| formula | system | theory | remark | result |
|---|---|---|---|---|
| Mo(110)-(2×1)-O (θ = 1/2, 3-fold hollow sites) | C atom (bonded to 3 H and C) of intact adsorbed BuOH, adsorbate coverage of 0.89 per nm² | r²SCAN+rVV10 | - | internuclear distance of the carbon-hydrogen bond 1.09 angstrom; carbon–carbon bond length 1.52 angstrom; height above the topmost non-hydrogen atom of the adsorbate-free surface 3.3 angstrom |
| amorphous SiO2 after drying, with 1.4 free OH/nm² and exposed, strained Si centers | C atom (bonded to 2 H, O and C) of intact adsorbed SiMe3(OEt), adsorbate coverage of 0.69 per nm² | r²SCAN+rVV10 | one small patch, and a learned potential made the glass; the surface is metastable, as it has a lower form | internuclear distance of the carbon-hydrogen bond 1.09 angstrom; internuclear distance of the carbon-oxygen bond 1.49 angstrom; carbon–carbon bond length 1.50 angstrom; height above the topmost non-hydrogen atom of the adsorbate-free surface 0.5 angstrom |